Formula, Space group, Case, Functional, Result
As3 Ga3 In1 Sb1, Pmm2, cell parameters taken from InGa₃P₃Sb, GGA-PBE, nearest-neighbor distance averaged over all atoms 2.467 Å; average distance from the As site to its 4 nearest neighbors 2.462 Å
S4 Sn1 Zr1, -, freestanding sheet, GGA-PBEsol, nearest-neighbor distance averaged over all atoms 2.547 Å; vertical height h between the lowest and highest atoms 2.932 Å; a 3.628 Å; cell length b 6.379 Å; average distance from the Zr site to its 6 nearest neighbors 2.566 Å
WAsBr, -, "sheet, +2% biaxial strain in its plane", r²SCAN, nearest-neighbor distance averaged over all atoms 2.593 Å; vertical height h between the lowest and highest atoms 3.470 Å; minimum first-shell coordination distance d_min of W 2.576 Å; longest W–neighbour distance in the first coordination sphere 2.627 Å
InGaPSb, P2221, on the lattice of InGaAsSb, GGA-PBE, nearest-neighbor distance averaged over all atoms 2.612 Å; average distance from the P site to its 4 nearest neighbors 2.601 Å